1. Zr2TiN (Immm, #71), dilute Hf impurity: DFT-r2SCAN ΔH_sol(Hf) 0.03 eV, hafnium solution energy E_sol at saturation 0.11 eV, V(cell with one Hf solute) − V(pristine cell) -1.4 Å3
2. Ta3W (Immm, #71), dilute Hf impurity: DFT-r2SCAN ΔH_sol(Hf) 0.39 eV, hafnium solution energy E_sol at saturation 0.41 eV, V(cell with one Hf solute) − V(pristine cell) 3.1 Å3, Hf–vacancy binding energy 0.24 eV
3. Ti8CN7 (Fm-3m, #225), dilute Hf impurity: DFT-r2SCAN ΔH_sol(Hf) -1.99 eV, hafnium solution energy E_sol at saturation 0.32 eV, V(cell with one Hf solute) − V(pristine cell) 5.0 Å3